Calculated properties

We ran DFT-HSE06 on the (11-20) surface of trigonal magnesium zinc oxide (MgZn2O3) (space group #164) (thickness t = 7.5 Å) and found that its ionization potential is 5.65 eV.
We ran DFT-HSE06 on the (100) surface of TlSe-type InGaTe2 (space group #140) (thickness t = 16.5 Å) and found that its ionization potential is 5.31 eV.
When a two-dimensional crystal of monoclinic hafnium platinum sulfide (HfPtS4) (space group #12) (2 ML) is calculated with r2SCAN+D3(BJ), the ionization potential is 6.33 eV.
When the (001) surface of K2TlBr3 (space group Immm) (13.9 Å film) is calculated with SCAN+rVV10, the ionization potential is 5.31 eV.
When a (11-20)-oriented slab of magnesium lanthanum hafnium oxide (MgLa2HfO6) (thickness of about 11 Å, with substitution of the outermost O by Se) is calculated with DFT-HSE06, the ionization potential is 7.53 eV.
We ran DFT-PBEsol on the (100) surface of tetragonal gallium aluminum arsenide (Ga4AlAs5) (space group #82) (thickness t = 18.0 Å) and found that its ionization potential is 4.49 eV.
When the (100) surface of SrRuPF (space group P4/nmm) (4.0 Å film) is calculated with vdW-DF3-opt1, the ionization potential is 4.19 eV.
We ran vdW-DF-C09 on the (100) surface of tetragonal cesium rubidium calcium chloride (CsRbCaCl4) (space group #107) (thickness t = 5.3 Å) and found that its ionization potential is 6.17 eV.